Relaxed structures from a DFT study of the reaction O-H* + TiCp2Me2 → O-Ti(C5H5)2Me* + CH4 (first ligand exchange) on hydroxylated anatase TiO2(001), with 4.7 terminal OH per nm²

They can include metastable forms and reference structures, such as a clean host or a free molecule. Learned potentials proposed many of the starting structures, and made any amorphous part.

A slab (C12H28O78Ti37), relaxed in r2SCAN+rVV10 with the first 63 atoms held:
155
Lattice="11.3252 0 0 0 11.3252 0 0 0 30" pbc="T T F"
H 8.209 0.358 6
H 1.219 0.565 6.51
H 5.074 3.08 6.616
O 7.602 0.597 6.709
H 11.316 2.146 6.725
O 0.296 0.587 6.818
O 3.492 0.589 6.821
H 3.692 1.567 6.768
H 7.426 2.144 6.76
O 11.254 3.138 6.787
O 4.137 3.077 6.883
O 7.269 3.125 6.881
O 0.017 5.879 7.621
O 3.733 5.895 7.627
O 7.56 5.909 7.598
O 11.28 9.149 7.622
O 3.805 9.166 7.598
O 7.571 9.197 7.658
Ti 11.31 4.165 8.206
Ti 3.755 10.856 8.22
Ti 7.536 10.867 8.233
Ti 3.772 4.221 8.28
Ti 7.527 4.213 8.252
Ti 11.322 10.812 8.269
Ti -0.001 7.499 8.414
Ti 3.772 7.538 8.405
Ti 7.549 7.511 8.417
O 5.666 11.151 8.643
O 1.909 3.917 8.657
O 9.411 4.004 8.693
O 9.453 11.131 8.65
O 5.644 4.198 8.778
O 5.663 7.532 8.775
O 9.434 7.519 8.785
O 1.884 7.566 8.78
O 1.871 10.9 8.752
O 3.765 3.738 10.233
O 7.541 3.722 10.218
O 11.323 3.737 10.187
O 7.551 11.246 10.197
O 11.315 11.25 10.237
O 3.781 11.277 10.204
O 3.774 7.502 10.328
O 7.546 7.479 10.333
O 11.324 7.494 10.337
Ti 1.874 3.714 10.639
Ti 9.431 3.734 10.633
Ti 5.655 11.305 10.639
Ti 9.438 11.298 10.65
Ti 5.659 3.75 10.664
Ti 1.887 7.501 10.727
Ti 5.658 7.518 10.728
Ti 9.437 7.509 10.728
Ti 1.89 11.271 10.658
O 1.876 1.839 11.058
O 5.665 1.846 11.059
O 9.434 1.844 11.06
O 1.883 5.615 11.093
O 5.657 5.631 11.125
O 9.435 5.617 11.103
O 1.894 9.389 11.119
O 5.66 9.404 11.093
O 9.427 9.398 11.096
O 5.647 11.285 12.6
O 9.438 11.296 12.638
O 1.867 3.721 12.672
O 5.67 3.722 12.694
O 9.433 3.724 12.681
O 1.887 7.512 12.67
O 5.657 7.518 12.698
O 9.431 7.508 12.687
O 1.884 11.295 12.657
Ti 1.883 9.413 13.041
Ti 5.657 9.408 13.033
Ti 9.43 9.414 13.03
Ti 5.653 1.825 13.077
Ti 1.881 1.859 13.109
Ti 9.435 1.864 13.101
Ti 1.883 5.61 13.092
Ti 5.665 5.587 13.121
Ti 9.437 5.601 13.126
O 3.769 9.417 13.438
O 7.543 9.411 13.426
O 11.32 9.391 13.429
O 7.552 1.816 13.51
O 3.763 1.851 13.531
O 0 5.602 13.54
O 3.776 5.612 13.525
O 11.314 1.814 13.556
O 7.543 5.623 13.57
O 5.665 1.382 14.957
O 1.9 6.039 14.988
O 1.878 9.419 14.995
O 9.431 9.415 14.975
O 5.66 9.468 14.983
O 1.886 1.696 15.092
O 9.409 1.698 15.1
O 5.63 5.799 15.106
O 9.454 5.869 15.072
Ti 11.316 9.41 15.348
Ti 3.771 9.434 15.359
Ti 7.545 9.399 15.352
Ti 0 1.435 15.533
Ti 3.79 1.413 15.505
Ti 7.536 1.374 15.469
Ti 0.017 6.102 15.505
Ti 3.77 6.106 15.479
Ti 7.555 6.059 15.541
O 3.809 7.78 16.123
O 7.526 7.767 16.137
O 7.596 11.044 16.148
O 11.294 11.086 16.113
O 11.303 7.795 16.152
O 3.729 11.06 16.166
O 4.134 2.514 16.864
O 7.115 2.512 16.856
O 0.262 5.042 16.904
O 3.437 4.981 16.908
O 11.319 2.51 17.008
H 3.882 3.48 16.951
H 0.168 4.044 16.959
H 7.473 4.039 16.995
O 7.581 5.031 16.969
H 6.155 2.518 17.056
H 2.506 4.988 17.192
H 10.744 2.456 17.801
H 9.647 5.934 18.287
H 9.237 3.462 18.444
H 6.045 4.625 19.08
H 7.282 6.806 19.17
H 7.203 2.221 19.344
C 9.42 6.235 19.296
C 9.678 3.318 19.435
H 10.716 3.657 19.444
H 9.608 2.27 19.736
C 8.169 6.677 19.769
C 6.347 4.162 20.007
C 6.954 2.894 20.148
H 0.006 5.842 20.355
C 10.31 6.188 20.389
Ti 8.545 4.577 20.81
C 8.291 6.91 21.163
C 6.206 4.719 21.301
C 7.209 2.682 21.516
H 5.768 5.677 21.531
C 9.617 6.611 21.54
H 7.515 7.267 21.822
H 7.702 1.822 21.941
C 6.75 3.81 22.23
H 10.777 4.216 22.345
C 9.733 3.931 22.492
H 10.02 6.667 22.538
H 9.674 2.845 22.586
H 6.827 3.959 23.296
H 9.395 4.366 23.437

A slab (C12H28O78Ti37), relaxed in r2SCAN+rVV10 with the first 63 atoms held:
155
Lattice="11.3252 0 0 0 11.3252 0 0 0 30" pbc="T T F"
H 8.209 0.358 6
H 1.219 0.565 6.51
H 5.074 3.08 6.616
O 7.602 0.597 6.709
H 11.316 2.146 6.725
O 0.296 0.587 6.818
O 3.492 0.589 6.821
H 3.692 1.567 6.768
H 7.426 2.144 6.76
O 11.254 3.138 6.787
O 4.137 3.077 6.883
O 7.269 3.125 6.881
O 0.017 5.879 7.621
O 3.733 5.895 7.627
O 7.56 5.909 7.598
O 11.28 9.149 7.622
O 3.805 9.166 7.598
O 7.571 9.197 7.658
Ti 11.31 4.165 8.206
Ti 3.755 10.856 8.22
Ti 7.536 10.867 8.233
Ti 3.772 4.221 8.28
Ti 7.527 4.213 8.252
Ti 11.322 10.812 8.269
Ti -0.001 7.499 8.414
Ti 3.772 7.538 8.405
Ti 7.549 7.511 8.417
O 5.666 11.151 8.643
O 1.909 3.917 8.657
O 9.411 4.004 8.693
O 9.453 11.131 8.65
O 5.644 4.198 8.778
O 5.663 7.532 8.775
O 9.434 7.519 8.785
O 1.884 7.566 8.78
O 1.871 10.9 8.752
O 3.765 3.738 10.233
O 7.541 3.722 10.218
O 11.323 3.737 10.187
O 7.551 11.246 10.197
O 11.315 11.25 10.237
O 3.781 11.277 10.204
O 3.774 7.502 10.328
O 7.546 7.479 10.333
O 11.324 7.494 10.337
Ti 1.874 3.714 10.639
Ti 9.431 3.734 10.633
Ti 5.655 11.305 10.639
Ti 9.438 11.298 10.65
Ti 5.659 3.75 10.664
Ti 1.887 7.501 10.727
Ti 5.658 7.518 10.728
Ti 9.437 7.509 10.728
Ti 1.89 11.271 10.658
O 1.876 1.839 11.058
O 5.665 1.846 11.059
O 9.434 1.844 11.06
O 1.883 5.615 11.093
O 5.657 5.631 11.125
O 9.435 5.617 11.103
O 1.894 9.389 11.119
O 5.66 9.404 11.093
O 9.427 9.398 11.096
O 5.647 11.289 12.613
O 9.438 11.293 12.636
O 1.872 3.72 12.672
O 5.664 3.723 12.693
O 9.434 3.724 12.681
O 1.89 7.51 12.676
O 5.654 7.518 12.696
O 9.433 7.51 12.683
O 1.878 11.293 12.654
Ti 1.884 9.411 13.039
Ti 5.654 9.411 13.03
Ti 9.429 9.414 13.028
Ti 5.648 1.834 13.089
Ti 1.88 1.855 13.11
Ti 9.43 1.863 13.096
Ti 1.888 5.604 13.097
Ti 5.663 5.591 13.12
Ti 9.442 5.601 13.12
O 3.768 9.418 13.435
O 7.543 9.398 13.423
O 11.319 9.384 13.428
O 3.759 1.837 13.538
O 7.549 1.807 13.506
O 0.006 5.602 13.537
O 3.779 5.614 13.529
O 11.31 1.811 13.552
O 7.544 5.618 13.561
O 5.667 1.492 14.999
O 1.903 5.994 15.009
O 1.877 9.438 14.993
O 9.431 9.427 14.976
O 5.658 9.457 14.98
O 1.869 1.696 15.087
O 9.411 1.693 15.086
O 5.637 5.813 15.105
O 9.457 5.899 15.05
Ti 7.542 9.391 15.345
Ti 11.316 9.413 15.342
Ti 3.77 9.439 15.355
Ti 3.778 1.426 15.527
Ti 7.541 1.374 15.474
Ti 11.321 1.44 15.53
Ti 0.015 6.102 15.505
Ti 3.777 6.106 15.489
Ti 7.562 6.06 15.528
O 3.794 7.783 16.118
O 7.536 7.768 16.137
O 11.312 7.803 16.148
O 7.573 11.045 16.134
O 11.291 11.099 16.111
O 3.742 11.061 16.162
O 3.978 2.479 16.925
O 7.309 2.472 16.934
O 7.639 5.019 16.937
O 0.177 5.051 16.912
O 11.277 2.506 17.038
H 3.871 3.467 17.017
H 7.576 4.025 16.989
H 0.081 4.059 17.014
O 3.519 5.013 16.955
H 2.62 5.045 17.318
H 6.472 2.4 17.423
H 10.822 2.265 17.855
H 5.832 6.232 18.717
H 8.573 2.82 18.786
H 6.076 3.92 18.766
H 9.874 5.16 18.799
H 8.382 7.012 18.792
C 6.372 6.537 19.599
C 7.725 6.933 19.643
C 9.003 3.302 19.651
C 9.663 4.55 19.662
C 6.124 3.674 19.831
H 6.306 2.604 19.951
H 5.146 3.915 20.257
Ti 7.617 4.878 20.841
C 5.869 6.56 20.916
C 8.927 2.834 20.98
C 10.002 4.845 21.007
C 8.052 7.214 20.993
H 4.88 6.256 21.219
H 8.426 1.936 21.306
H 10.527 5.722 21.35
H 9.007 7.557 21.357
C 9.549 3.783 21.815
C 6.903 6.983 21.777
C 6.89 4.302 22.79
H 6.833 7.083 22.848
H 6.954 3.216 22.888
H 9.632 3.721 22.889
H 5.848 4.608 22.9
H 7.46 4.747 23.611

A slab (C12H28O78Ti37), relaxed in r2SCAN+rVV10 with the first 63 atoms held:
155
Lattice="11.3252 0 0 0 11.3252 0 0 0 30" pbc="T T F"
H 8.209 0.358 6
H 1.219 0.565 6.51
H 5.074 3.08 6.616
O 7.602 0.597 6.709
H 11.316 2.146 6.725
O 0.296 0.587 6.818
O 3.492 0.589 6.821
H 3.692 1.567 6.768
H 7.426 2.144 6.76
O 11.254 3.138 6.787
O 4.137 3.077 6.883
O 7.269 3.125 6.881
O 0.017 5.879 7.621
O 3.733 5.895 7.627
O 7.56 5.909 7.598
O 11.28 9.149 7.622
O 3.805 9.166 7.598
O 7.571 9.197 7.658
Ti 11.31 4.165 8.206
Ti 3.755 10.856 8.22
Ti 7.536 10.867 8.233
Ti 3.772 4.221 8.28
Ti 7.527 4.213 8.252
Ti 11.322 10.812 8.269
Ti -0.001 7.499 8.414
Ti 3.772 7.538 8.405
Ti 7.549 7.511 8.417
O 5.666 11.151 8.643
O 1.909 3.917 8.657
O 9.411 4.004 8.693
O 9.453 11.131 8.65
O 5.644 4.198 8.778
O 5.663 7.532 8.775
O 9.434 7.519 8.785
O 1.884 7.566 8.78
O 1.871 10.9 8.752
O 3.765 3.738 10.233
O 7.541 3.722 10.218
O 11.323 3.737 10.187
O 7.551 11.246 10.197
O 11.315 11.25 10.237
O 3.781 11.277 10.204
O 3.774 7.502 10.328
O 7.546 7.479 10.333
O 11.324 7.494 10.337
Ti 1.874 3.714 10.639
Ti 9.431 3.734 10.633
Ti 5.655 11.305 10.639
Ti 9.438 11.298 10.65
Ti 5.659 3.75 10.664
Ti 1.887 7.501 10.727
Ti 5.658 7.518 10.728
Ti 9.437 7.509 10.728
Ti 1.89 11.271 10.658
O 1.876 1.839 11.058
O 5.665 1.846 11.059
O 9.434 1.844 11.06
O 1.883 5.615 11.093
O 5.657 5.631 11.125
O 9.435 5.617 11.103
O 1.894 9.389 11.119
O 5.66 9.404 11.093
O 9.427 9.398 11.096
O 5.651 11.3 12.626
O 9.434 11.282 12.608
O 1.884 3.729 12.672
O 5.655 3.731 12.691
O 9.43 3.724 12.683
O 1.877 7.509 12.674
O 5.661 7.522 12.696
O 9.429 7.506 12.695
O 1.889 11.293 12.657
Ti 1.882 9.415 13.04
Ti 5.653 9.42 13.03
Ti 9.433 9.404 13.029
Ti 5.657 1.846 13.112
Ti 9.432 1.832 13.08
Ti 1.892 1.861 13.105
Ti 1.877 5.611 13.1
Ti 5.653 5.597 13.115
Ti 9.439 5.579 13.119
O 3.768 9.427 13.43
O 11.318 9.415 13.432
O 7.545 9.451 13.424
O 0.002 1.833 13.51
O 7.55 1.849 13.523
O 3.775 5.635 13.531
O 3.767 1.841 13.555
O 7.539 5.635 13.559
O 11.315 5.612 13.551
O 9.447 1.409 14.969
O 5.678 1.586 15.046
O 1.891 5.984 15.014
O 1.881 9.356 14.99
O 5.657 9.416 14.977
O 9.429 9.406 14.982
O 1.858 1.684 15.086
O 5.638 5.782 15.118
O 9.432 5.766 15.101
Ti 7.542 9.414 15.339
Ti 3.768 9.42 15.352
Ti 11.318 9.386 15.353
Ti 3.781 1.43 15.544
Ti 7.563 1.377 15.493
Ti 11.321 1.377 15.468
Ti 7.553 6.043 15.517
Ti 0.008 6.062 15.534
Ti 3.768 6.096 15.496
O 7.534 7.721 16.076
O 3.81 7.764 16.136
O 0.033 11.033 16.129
O 3.744 11.044 16.138
O 11.274 7.755 16.155
O 7.536 11.016 16.163
O 7.806 2.475 16.861
O 10.966 2.528 16.865
H 7.685 3.47 16.938
O 3.846 2.459 16.958
H 0.06 4.047 17.005
O 0.229 5.031 16.964
O 3.481 5.012 16.956
O 7.541 4.996 17.026
H 3.797 3.448 17.052
H 10.036 2.515 17.153
H 2.568 5.04 17.292
H 7.038 5.169 17.842
H 5.886 7.075 18.175
H 8.513 7.537 18.543
H 5.817 4.083 18.717
H 9.601 5.347 18.821
C 6.362 7.394 19.09
H 8.048 3.189 19.224
C 7.738 7.638 19.285
H 4.758 5.143 19.633
C 5.698 4.591 19.679
C 9.251 4.983 19.775
C 8.446 3.841 19.985
C 5.695 7.652 20.306
H 5.596 3.782 20.412
H 4.642 7.508 20.49
C 7.915 8.058 20.628
Ti 7.205 5.787 20.692
C 9.553 5.538 21.044
H 8.848 8.342 21.087
H 10.166 6.406 21.224
C 6.65 8.075 21.25
C 8.24 3.704 21.372
H 7.628 2.953 21.846
C 8.925 4.749 22.027
H 6.451 8.337 22.276
H 5.204 6.006 22.519
C 6.221 5.616 22.609
H 6.174 4.567 22.908
H 8.939 4.927 23.091
H 6.723 6.169 23.408

A slab (C12H28O78Ti37), relaxed in r2SCAN+rVV10 with the first 63 atoms held:
155
Lattice="11.3252 0 0 0 11.3252 0 0 0 30" pbc="T T F"
H 8.209 0.358 6
H 1.219 0.565 6.51
H 5.074 3.08 6.616
O 7.602 0.597 6.709
H 11.316 2.146 6.725
O 0.296 0.587 6.818
O 3.492 0.589 6.821
H 3.692 1.567 6.768
H 7.426 2.144 6.76
O 11.254 3.138 6.788
O 4.137 3.077 6.883
O 7.269 3.125 6.881
O 0.017 5.879 7.621
O 3.733 5.895 7.627
O 7.56 5.909 7.598
O 11.28 9.149 7.622
O 3.805 9.166 7.598
O 7.571 9.197 7.658
Ti 11.31 4.165 8.206
Ti 3.755 10.856 8.22
Ti 7.536 10.867 8.233
Ti 3.772 4.221 8.28
Ti 7.527 4.213 8.252
Ti 11.322 10.812 8.269
Ti -0.001 7.499 8.414
Ti 3.772 7.538 8.405
Ti 7.549 7.511 8.417
O 9.453 11.131 8.65
O 5.666 11.151 8.643
O 1.91 3.917 8.657
O 9.411 4.004 8.693
O 5.644 4.198 8.778
O 5.663 7.532 8.775
O 9.434 7.519 8.785
O 1.884 7.566 8.78
O 1.871 10.9 8.752
O 3.765 3.738 10.233
O 7.541 3.722 10.218
O 11.323 3.737 10.187
O 7.551 11.246 10.197
O 11.315 11.25 10.237
O 3.781 11.277 10.204
O 3.774 7.502 10.328
O 7.546 7.479 10.333
O 11.324 7.494 10.337
Ti 1.874 3.714 10.639
Ti 9.431 3.734 10.633
Ti 5.655 11.305 10.639
Ti 9.438 11.298 10.65
Ti 5.659 3.75 10.664
Ti 1.887 7.501 10.727
Ti 5.658 7.518 10.728
Ti 9.437 7.51 10.728
Ti 1.89 11.271 10.658
O 1.876 1.839 11.058
O 5.665 1.846 11.06
O 9.434 1.844 11.06
O 1.883 5.615 11.093
O 5.657 5.632 11.125
O 9.435 5.617 11.103
O 1.894 9.389 11.119
O 5.66 9.404 11.093
O 9.427 9.398 11.096
O 5.652 11.296 12.628
O 9.42 11.286 12.624
O 1.879 3.722 12.671
O 5.656 3.726 12.689
O 9.44 3.721 12.678
O 1.882 7.513 12.668
O 5.658 7.517 12.695
O 9.43 7.504 12.694
O 1.896 11.292 12.655
Ti 1.88 9.414 13.039
Ti 5.656 9.416 13.028
Ti 9.422 9.408 13.034
Ti 5.654 1.848 13.102
Ti 9.424 1.85 13.081
Ti 1.886 1.861 13.1
Ti 1.883 5.615 13.093
Ti 5.663 5.597 13.124
Ti 9.442 5.589 13.127
O 3.768 9.4 13.433
O 7.538 9.391 13.436
O 11.314 9.396 13.428
O 0.001 1.79 13.513
O 7.547 1.823 13.505
O 0.002 5.6 13.54
O 3.774 5.614 13.529
O 3.767 1.822 13.551
O 7.544 5.601 13.571
O 9.433 1.617 15.021
O 1.895 6.057 14.984
O 1.878 9.419 14.993
O 5.655 9.458 14.975
O 9.422 9.46 14.982
O 5.683 1.645 15.057
O 1.861 1.75 15.097
O 5.627 5.813 15.104
O 9.462 5.798 15.082
Ti 3.766 9.434 15.348
Ti 11.308 9.417 15.344
Ti 7.525 9.389 15.358
Ti 0.006 1.432 15.482
Ti 7.563 1.408 15.492
Ti 3.782 1.458 15.539
Ti 7.558 6.018 15.543
Ti 0.016 6.093 15.515
Ti 3.766 6.11 15.484
O 7.578 7.739 16.082
O 3.792 7.79 16.129
O 11.282 7.793 16.142
O 0.004 11.088 16.108
O 3.744 11.084 16.129
O 7.557 11.084 16.105
O 11.043 2.549 16.935
O 0.316 5.043 16.919
O 3.405 4.995 16.904
O 3.856 2.449 16.999
O 7.71 2.437 17.025
H 0.118 4.064 16.987
O 7.558 5.015 16.985
H 3.778 3.44 17.057
H 7.599 4.025 17.074
H 2.457 4.995 17.139
H 10.121 2.555 17.238
H 5.502 10.02 17.64
H 7.285 2.064 17.825
H 7.075 9.368 18.182
H 5.621 8.359 18.276
C 6.001 9.379 18.371
H 3.565 0.573 18.589
H 5.767 1.147 18.602
H 3.31 9.224 18.612
H 7.435 0.657 19.098
C 6.42 0.883 19.439
C 3.444 9.862 19.472
C 3.567 11.264 19.461
H 8.703 9.864 19.862
H 6.45 1.719 20.142
H 7.221 7.688 20.331
Ti 5.663 10.344 20.267
C 7.989 9.747 20.662
C 3.741 0.372 20.795
C 3.548 9.422 20.811
C 7.202 8.601 20.906
H 3.89 1.394 21.11
H 3.491 8.398 21.145
C 3.715 10.564 21.631
C 7.637 10.734 21.603
H 8.05 0.403 21.662
C 6.359 8.88 22.001
H 5.638 8.206 22.435
C 6.624 10.206 22.431
H 3.817 10.562 22.704
H 6.152 10.716 23.255

A slab (C11H24O78Ti37), relaxed in r2SCAN+rVV10 with the first 63 atoms held:
150
Lattice="11.3252 0 0 0 11.3252 0 0 0 30" pbc="T T F"
H 8.209 0.358 6
H 1.219 0.565 6.51
H 5.074 3.08 6.616
O 7.602 0.597 6.709
H 11.316 2.146 6.725
O 0.296 0.587 6.818
O 3.492 0.589 6.821
H 3.692 1.567 6.768
H 7.426 2.144 6.76
O 11.254 3.138 6.787
O 4.137 3.077 6.883
O 7.269 3.125 6.881
O 0.017 5.879 7.621
O 3.733 5.895 7.627
O 7.56 5.909 7.598
O 11.28 9.149 7.622
O 3.805 9.166 7.598
O 7.571 9.197 7.658
Ti 11.31 4.165 8.206
Ti 3.755 10.856 8.22
Ti 7.536 10.867 8.233
Ti 3.772 4.221 8.28
Ti 7.527 4.213 8.252
Ti 11.322 10.812 8.269
Ti -0.001 7.499 8.414
Ti 3.772 7.538 8.405
Ti 7.549 7.511 8.417
O 5.666 11.151 8.643
O 1.909 3.917 8.657
O 9.411 4.004 8.693
O 9.453 11.131 8.65
O 5.644 4.198 8.778
O 5.663 7.532 8.775
O 9.434 7.519 8.785
O 1.884 7.566 8.78
O 1.871 10.9 8.752
O 3.765 3.738 10.233
O 7.541 3.722 10.218
O 11.323 3.737 10.187
O 7.551 11.246 10.197
O 11.315 11.25 10.237
O 3.781 11.277 10.204
O 3.774 7.502 10.328
O 7.546 7.479 10.333
O 11.324 7.494 10.337
Ti 1.874 3.714 10.639
Ti 9.431 3.734 10.633
Ti 5.655 11.305 10.639
Ti 9.438 11.298 10.65
Ti 5.659 3.75 10.664
Ti 1.887 7.501 10.727
Ti 5.658 7.518 10.728
Ti 9.437 7.509 10.728
Ti 1.89 11.271 10.658
O 1.876 1.839 11.058
O 5.665 1.846 11.059
O 9.434 1.844 11.06
O 1.883 5.615 11.093
O 5.657 5.631 11.125
O 9.435 5.617 11.103
O 1.894 9.389 11.119
O 5.66 9.404 11.093
O 9.427 9.398 11.096
O 5.658 11.284 12.596
O 9.457 11.297 12.645
O 1.87 3.724 12.672
O 5.674 3.721 12.696
O 9.43 3.726 12.678
O 1.903 7.512 12.662
O 5.654 7.518 12.698
O 9.421 7.504 12.686
O 1.865 11.296 12.664
Ti 1.887 9.415 13.039
Ti 5.658 9.408 13.03
Ti 9.432 9.416 13.027
Ti 5.661 1.821 13.076
Ti 1.853 1.862 13.126
Ti 9.459 1.867 13.115
Ti 1.89 5.612 13.083
Ti 5.666 5.585 13.119
Ti 9.426 5.598 13.12
O 3.772 9.435 13.436
O 7.545 9.419 13.421
O 11.323 9.359 13.418
O 3.764 1.842 13.524
O 7.566 1.819 13.518
O 3.777 5.612 13.52
O 11.32 5.609 13.532
O 11.317 1.845 13.577
O 7.539 5.628 13.57
O 5.671 1.352 14.943
O 1.897 6.066 14.969
O 1.883 9.363 14.992
O 9.434 9.384 14.97
O 5.66 9.46 14.982
O 1.892 1.714 15.113
O 9.419 1.721 15.128
O 5.624 5.788 15.105
O 9.451 5.816 15.082
Ti 11.317 9.35 15.331
Ti 7.546 9.393 15.344
Ti 3.773 9.427 15.357
Ti 3.794 1.408 15.471
Ti 7.545 1.377 15.466
Ti 0.013 6.038 15.482
Ti 7.545 6.049 15.549
Ti 3.764 6.104 15.471
Ti 11.321 1.432 15.633
O 3.821 7.775 16.129
O 7.529 7.759 16.128
O 0.002 11.026 16.066
O 7.603 11.038 16.128
O 11.294 7.726 16.151
O 3.708 11.059 16.16
O 4.187 2.545 16.803
O 0.339 4.854 16.789
O 7.084 2.504 16.853
H 3.901 3.508 16.873
O 3.366 4.953 16.864
H 6.113 2.521 17.004
H 0.175 3.887 16.954
H 7.408 4.042 17.002
H 2.403 4.887 17.019
O 7.542 5.031 16.981
O 0.018 2.262 17.206
H 9.475 4.18 17.931
H 1.471 10.894 17.99
H 8.901 0.643 18.129
H 2.721 1.911 18.279
H 10.163 10.739 18.324
C 9.67 0.261 18.802
C 1.477 0.172 18.884
C 9.687 3.79 18.911
C 2.127 1.413 19.029
Ti 11.087 1.857 19.132
H 8.026 2.368 19.24
H 0.253 4.835 19.448
C 8.923 2.839 19.604
C 10.801 4.136 19.716
H 9.173 11.241 19.712
C 0.787 11.22 20.084
C 1.827 1.918 20.307
H 0.189 10.346 20.285
H 2.175 2.856 20.711
C 9.556 2.591 20.846
C 10.692 3.42 20.926
C 1.001 0.97 20.967
H 9.226 1.887 21.595
H 0.056 3.47 21.754
H 0.6 1.057 21.964

A slab (C11H24O78Ti37), relaxed in r2SCAN+rVV10 with the first 63 atoms held:
150
Lattice="11.3252 0 0 0 11.3252 0 0 0 30" pbc="T T F"
H 8.209 0.358 6
H 1.219 0.565 6.51
H 5.074 3.08 6.616
O 7.602 0.597 6.709
H 11.316 2.146 6.725
O 0.296 0.587 6.818
O 3.492 0.589 6.821
H 3.692 1.567 6.768
H 7.426 2.144 6.76
O 11.254 3.138 6.787
O 4.137 3.077 6.883
O 7.269 3.125 6.881
O 0.017 5.879 7.621
O 3.733 5.895 7.627
O 7.56 5.909 7.598
O 11.28 9.149 7.622
O 3.805 9.166 7.598
O 7.571 9.197 7.658
Ti 11.31 4.165 8.206
Ti 3.755 10.856 8.22
Ti 7.536 10.867 8.233
Ti 3.772 4.221 8.28
Ti 7.527 4.213 8.252
Ti 11.322 10.812 8.269
Ti -0.001 7.499 8.414
Ti 3.772 7.538 8.405
Ti 7.549 7.511 8.417
O 5.666 11.151 8.643
O 1.909 3.917 8.657
O 9.411 4.004 8.693
O 9.453 11.131 8.65
O 5.644 4.198 8.778
O 5.663 7.532 8.775
O 9.434 7.519 8.785
O 1.884 7.566 8.78
O 1.871 10.9 8.752
O 3.765 3.738 10.233
O 7.541 3.722 10.218
O 11.323 3.737 10.187
O 7.551 11.246 10.197
O 11.315 11.25 10.237
O 3.781 11.277 10.204
O 3.774 7.502 10.328
O 7.546 7.479 10.333
O 11.324 7.494 10.337
Ti 1.874 3.714 10.639
Ti 9.431 3.734 10.633
Ti 5.655 11.305 10.639
Ti 9.438 11.298 10.65
Ti 5.659 3.75 10.664
Ti 1.887 7.501 10.727
Ti 5.658 7.518 10.728
Ti 9.437 7.509 10.728
Ti 1.89 11.271 10.658
O 1.876 1.839 11.058
O 5.665 1.846 11.059
O 9.434 1.844 11.06
O 1.883 5.615 11.093
O 5.657 5.631 11.125
O 9.435 5.617 11.103
O 1.894 9.389 11.119
O 5.66 9.404 11.093
O 9.427 9.398 11.096
O 5.642 11.286 12.597
O 9.463 11.3 12.648
O 1.866 3.721 12.674
O 5.67 3.721 12.695
O 9.431 3.728 12.679
O 1.896 7.507 12.679
O 5.66 7.521 12.698
O 9.405 7.51 12.678
O 1.866 11.293 12.657
Ti 1.878 9.41 13.038
Ti 5.658 9.409 13.028
Ti 9.426 9.418 13.026
Ti 5.656 1.825 13.075
Ti 1.858 1.852 13.122
Ti 9.466 1.874 13.112
Ti 1.882 5.6 13.098
Ti 5.663 5.587 13.118
Ti 9.415 5.608 13.116
O 3.768 9.424 13.432
O 7.54 9.441 13.422
O 11.318 9.356 13.418
O 7.568 1.81 13.512
O 3.763 1.855 13.526
O 3.774 5.622 13.526
O 11.315 5.617 13.533
O 11.316 1.844 13.58
O 7.53 5.617 13.564
O 5.671 1.366 14.944
O 1.893 5.931 15.022
O 9.429 5.905 15.045
O 1.876 9.419 14.995
O 9.426 9.356 14.968
O 5.659 9.461 14.982
O 1.893 1.642 15.094
O 9.422 1.758 15.142
O 5.63 5.795 15.105
Ti 11.31 9.349 15.332
Ti 3.772 9.426 15.344
Ti 7.544 9.41 15.348
Ti 3.796 1.403 15.477
Ti 7.548 1.393 15.453
Ti 11.316 6.036 15.489
Ti 3.77 6.09 15.482
Ti 7.544 6.074 15.55
Ti 11.323 1.42 15.629
O 3.783 7.767 16.105
O 7.508 7.784 16.141
O 11.246 11.02 16.085
O 7.628 11.057 16.144
O 0 7.734 16.153
O 3.748 11.051 16.155
O 4.137 2.509 16.843
O 7.083 2.548 16.812
O 0.072 4.87 16.814
H 3.927 3.49 16.917
H 6.12 2.547 16.995
H 0.103 3.895 16.979
H 7.449 4.072 16.999
O 3.565 4.985 16.954
O 7.602 5.058 16.984
O 0.143 2.233 17.204
H 2.715 5.027 17.418
H 1.801 11.236 17.478
H 8.726 1.323 18.244
H 9.413 3.93 18.186
C 1.677 0.138 18.521
H 3.341 1.539 18.891
H 2.42 3.543 18.926
C 9.184 1.882 19.044
C 9.543 3.25 19.013
H 0.977 4.596 19.037
H 11.174 10.31 19.066
Ti 0.245 1.967 19.155
C 2.493 0.994 19.272
C 0.641 10.984 19.357
C 1.482 3.723 19.454
C 10.145 3.567 20.245
C 9.556 1.36 20.293
H 1.722 3.924 20.5
H 10.53 4.531 20.532
H 9.413 0.34 20.614
C 1.979 1.043 20.59
C 0.862 0.191 20.652
C 10.172 2.397 21.036
H 2.374 1.632 21.403
H 0.262 0.002 21.527
H 10.585 2.312 22.029
